Simulation summary

formula, symmetry, case, functional, result, measured
Sc3Si2, P4/mbm, -, DFT (PBEsol), ρ_ph(300 K) in the ab plane 46.20 uOhm cm; phonon-induced electrical resistivity in the c direction at 300 K 127.7 uOhm cm; electron-phonon coupling parameter 0.384; electronic mean free path at T = 300 K 2.980 nm, -
Ru5Pt, P-62m, -, DFT (r2SCAN), ρ_ph(300 K) in the ab plane 24.06 uOhm cm; phonon-induced electrical resistivity in the c direction at 300 K 10.83 uOhm cm; electron-phonon coupling parameter 0.383; electronic mean free path at T = 300 K 6.469 nm, -
Pd, Fm-3m, +1.5% biaxial strain in the (111) plane, DFT (r2SCAN), ρ_ph(300 K) in the ab plane 10.33 uOhm cm; phonon-induced electrical resistivity in the c direction at 300 K 9.573 uOhm cm; electron-phonon coupling parameter 0.424; electronic mean free path at T = 300 K 7.346 nm, "unstrained Pd (Fm-3m): resistivity = 10.8 μΩ cm (bulk value); unstrained Pd (fcc, Fm-3m): resistivity = 10.8 μΩ cm (273 K)"
NbTiC2, P4/mmm, -, DFT (r2SCAN), ρ_ph(300 K) in the ab plane 18.77 uOhm cm; phonon-induced electrical resistivity in the c direction at 300 K 16.75 uOhm cm; electron-phonon coupling parameter 0.575; electronic mean free path at T = 300 K 5.668 nm, -
Ca2MgGa3, R-3m, -, DFT (r2SCAN), ρ_ph(300 K) in the ab plane 14.05 uOhm cm; phonon-induced electrical resistivity in the c direction at 300 K 23.77 uOhm cm; electron-phonon coupling parameter 0.523; electronic mean free path at T = 300 K 7.367 nm, -
BaMgZn, P4/nmm, -, DFT (r2SCAN), ρ_ph(300 K) in the ab plane 20.39 uOhm cm; electron-phonon coupling parameter 0.422; electronic mean free path at T = 300 K 6.019 nm, -
Ti4AsSiN2, P-6m2, cell parameters taken from Ti4AuSiN2, DFT (PBEsol), ρ_ph(300 K) in the ab plane 20.60 uOhm cm; phonon-induced electrical resistivity in the c direction at 300 K 68.39 uOhm cm; electron-phonon coupling parameter 0.611; electronic mean free path at T = 300 K 4.079 nm, -
Zr2NbMo3, R-3m, -, DFT (r2SCAN), ρ_ph(300 K) in the ab plane 15.44 uOhm cm; phonon-induced electrical resistivity in the c direction at 300 K 18.80 uOhm cm; electron-phonon coupling parameter 0.310; electronic mean free path at T = 300 K 8.409 nm, -